Simulation summary

When Cd<sub>2</sub>OSe (I-42d) (at 8 GPa) is calculated with revM06, the theoretical smallest direct gap is 2.483 eV.
We ran GLLB-SC on HfSiO<sub>4</sub> (F-43m) (-2.4% uniaxial strain parallel to [110]) and found that its theoretical smallest direct gap is 9.428 eV.